Within r²SCAN+rVV10 on r²SCAN geometries, one impact of a neutral 50 eV Ar atom on restructured form of amorphous SiO₂ with F (0 K slab, normal-incidence trajectory whose line lies 0.81 Å from F at the top and 1.47 Å from Si 1.3 Å under the top, taken at the projectile's force maximum) (remark: not checked against measurements; one trajectory, not a mean; a learned potential made the glass) is found to have a relative potential energy (reference: substrate at rest, projectile far from the surface) of 13.82 eV. O vacancy with 2 added F atoms near the amorphous ZrO₂/amorphous SiO₂ interface (0.3 Å into the a-ZrO₂ from interface 1) was studied in HISS (remark: one site in one model; a lower structure may be missing; not checked against measurements), where its total energy gain from adding 2 free F atoms, with the Fermi level at the top of the valence band of amorphous ZrO₂ equals 3.45 eV and its total binding energy with respect to 2 isolated F atoms (positive = stable), Fermi level at the middle of the a-ZrO₂ band gap equals 9.31 eV. wz-GaN:Ca,Zr with 16.7% Ca and 16.7% Zr as percentages of all cation sites ((0001) film, in-plane biaxial strain -2%, a single quasi-random Ga₃₂Ca₈Zr₈N₄₈ configuration) was studied in LDA (remark: the same calculation in r2SCAN+rVV10 missed its lab check), where its optical dielectric constant normal to the c-axis equals 6.39 and its high-frequency relative permittivity ε∞ along c equals 6.57. Al at the Mg position neighboring a Mg vacancy in rock-salt MgO (charge 0, spin 1/2, about Cs symmetry, nucleus: Mg with 6 O at 2.04 to 2.14 Å, 2.14 Å from the atom with the most spin, mean of 2 alike) was studied in r²SCAN on HSE06 geometries (remark: HSE06, which gave the structure, may spread the hole too far; its structure isn't quite that of the measured centre; the isotropic part lacks core polarization), where its ²⁵Mg isotropic hyperfine coupling constant equals 1.83 MHz and its anisotropic ²⁵Mg hyperfine coupling constant b (A∥ = a + 2b) equals -0.14 MHz.